Simulation summary

Task: estimate the hybrid DFT (HSE06) result for a Si atom (bonded to 2 O at 1.65 to 1.67 Å and 2 Si at 2.33 to 2.45 Å; 4.3 Å from the defect's centre; 0.4 Å into the amorphous SiO2 from the interface) at interstitial H (charge -1; 3.1 Å into the Si from the interface) in a stack of Si(001) with an overlayer of SiO2 (model 2) (remark: one small model of the interface).
Answer: ground-state Si partial charge from intrinsic atomic orbitals 1.04 e